{"compound": "Y₃Rh₉Sn₃Si₂", "space_group": "P6̄2m", "system": "lutetium atom occupying an yttrium lattice site, on 1 of 6 sublattice sites", "method": "r2SCAN", "density of states within about 0.4 eV of the Fermi level [states/eV per atom]": 0.270}
{"compound": "BaAuZn2Si", "space_group": "I4mm", "system": "In substituting for Zn, 1 in 10", "method": "MS-PBEl", "density of states within about 0.4 eV of the Fermi level [states/eV per atom]": 0.368}